First-principles data

Crystal  System  Method  Remark  Result
F on O's site in amorphous InGaZnO4  at an O site originally bonded to Ga at 1.89 Å, Zn at 1.95 Å, In at 2.12 Å  DFT-HSE06  a learned potential made the glass; not checked against measurements; one site in one model  reaction energy of filling the O vacancy (negative if favourable) (from ½F2, charge 0 when empty and +1 when filled, Fermi level at the conduction band minimum) -4.87 eV; reaction energy of filling the O vacancy (negative if favourable) (from ½F2, charge +2 when empty and +1 when filled, Fermi level at the conduction band minimum) -4.93 eV
free pair of neutral silicon and scandium atoms  lowest potential curve found, separated-atom asymptote set to zero  scalar-relativistic LDA  not checked against measurements  interaction energy (0.15 Å apart) 10303.4 eV; interaction energy (0.2 Å apart) 5897.0 eV; interaction energy (0.25 Å apart) 3724.2 eV; interaction energy (0.3 Å apart) 2553.9 eV; interaction energy (0.35 Å apart) 1782.2 eV; interaction energy (0.4 Å apart) 1251.2 eV
H-terminated Si(111) (one H per top Si atom) with 0.9 HF per nm² adsorbed  surface area of 1.15 nm² per cell  r2SCAN+rVV10  a rebuilt layer, which a real surface needn't reach; from a provisional projection  mean H-Si ICOHP (added H bonded to 1 Si) -5.90 eV; mean H-Si bond order ICOBI (added H bonded to 1 Si) 0.86
a-SiO2 (4.1 OH/nm²)  reaction [C5H9O2]* + Ru(tmm)(CO)3 → [C5H9O2]Ru(tmm)(CO)2* + CO (Ru(tmm)(CO)3 = tricarbonyl(trimethylenemethane)ruthenium) at a full inhibitor layer of pivalic acid (bound by tBuCOOH + OH* → C5H9O2* + H2O; 2.8 per nm²), less one molecule per cell,, supercell area 1.45 nm², p_gas = 10 Pa  transition-state theory on optB88-vdW//r2SCAN+rVV10  not checked against measurements; an unconfirmed saddle; one patch of a glass that a learned potential made; the slab has a lower form; with estimated vibrations  log10 of the net rate per site in s⁻¹, ignoring competing reactions (150 °C) -10.7; log10 of the net rate per site in s⁻¹, ignoring competing reactions (250 °C) -8.8; log10 of the net rate per site in s⁻¹, ignoring competing reactions (350 °C) -7.5
the aqueous cleavage of the Si-O bond of Si(OSiH3)2(OH)-OSiH3 (a cluster model of SiO2) by NH2O⁻  3 further explicit waters, etchant at 1 mol/L, associative path  ωB97M-V/C-PCM//B3LYP-D4  this method missed its lab check  Gibbs energy of the third intermediate relative to the separated reactants (adduct, 25 °C) -15.3 kJ/mol; Gibbs energy of the fourth transition state relative to the separated reactants (Si-O breaks, 25 °C) 19.7 kJ/mol; Gibbs energy of the product complex relative to the separated reactants (25 °C) -13.9 kJ/mol
polar orthorhombic (Pca21) ZrO2 with Ca on 3.12% of the cation sites and compensating vacancies on 1.56% of the O sites  (111) film at +2% biaxial strain, one quasi-random Zr31CaO63 cell, uniform polarization reversal with the polar and spacer layers swapping roles  HSE06 on r2SCAN+rVV10 geometries  not checked against measurements  switching barrier 25.7 meV per formula unit
gas-phase protolysis Mo(N(CH3)2)4 + HCl → Mo(N(CH3)2)3Cl + HN(CH3)2  -  ωB97X-D3(BJ)  -  Mo-N distance (reacting bond in the first reactant) 1.93 Å; Mo-N Mayer bond order (reacting bond in the first reactant) 0.96; Hirshfeld charge on the Mo in the first reactant 0.64 e; H-Cl distance (reacting bond in the second reactant) 1.28 Å; H-Cl Mayer bond order (reacting bond in the second reactant) 0.99
rearranged NH2/NH-terminated amorphous Si3N4 after replacement of 0.9 NH2/nm² with F  reaction NH2(surface) + HF(g) → F(surface) + NH3(g), surface area of 1.16 nm² per cell  RPBE//r2SCAN+rVV10  not checked against measurements; its edge-sharing tetrahedra may be unusually reactive; one patch of a glass that a learned potential made  mean reaction energy (from zero up to this coverage) -1.20 eV